We ran AM05 on the C40 CrSi2(0001) surface (thickness t = 10.5 Å) (remark: doubtful) and found that its work function φ is 4.20 eV. Experimentally, CrSi2 (P6222) has a work function of 3.9 eV (approximate mid-value of reported values).

When the (010) surface of Ge3Si2C (Cm) (5.4 Å film) is calculated with PBEsol, the work function φ is 4.93 eV.